Simulation summary

At the PBEsol level, PtCoCu2Al6 [P3m1] shows a volume of 14.6 Å³/atom. According to PET-OMat-S+D3(BJ) (machine-learned potential), AgAuIn2Te4 [I-4, no. 82] (remark: without LO-TO splitting) has a top optical phonon of 164 cm-1. At the HSE06+BSE level, PbZrO3 [R-3c] (+1.5% shear strain between [1-100] and [0001]) shows a median energy of the optical transitions of 5.952 eV. At the PBEsol level, CrRuFeAl [F-43m] shows an elastic Debye temperature of 551.0 K. At the PET-OMAD-S (machine-learned potential) level, Cu4MgTa [F-43m, no. 216] shows a shear modulus (Hill average) of 59.75 GPa, a Young's modulus (Hill average) of 156.5 GPa, an elastic constant C11 of 191.3 GPa, an elastic constant C12 of 109.7 GPa, an elastic constant C44 of 77.15 GPa and a Poisson's ratio (Hill average) of 0.309. According to CHGNet 0.3.0 (machine-learned potential), BaFeP2Pt [F222, no. 22] (ε_[110] = -1.5%, uniaxial) has an energy relative to the unstrained cell of 0.597 meV/atom and a uniaxial stress, positive in tension of -0.526 GPa. According to TPSS, AgAuIn2 [P3m1, no. 156] (at 2 GPa) has a calculated band gap of 0.00 eV. At the mBEEF level, BPt2 [Pnnm, no. 58] (at 8 GPa) shows a calculated band gap of 0.00 eV.